Formula; Space group; System; Method; Remark; Mass-weighted displacement ΔQ between the charge states (0/-1) [amu^½ Å]; Largest displacement of an atom between the charge states (0/-1) [Å]
monoclinic HfO2; P2_1/c, no. 14; point defect Au(Hf), N↑ − N↓ equivalent to 1 μB at q = 0 and 0 μB at q = -1; DD-r²SCAN; one charge is never the lowest (negative U); 3.50; 0.20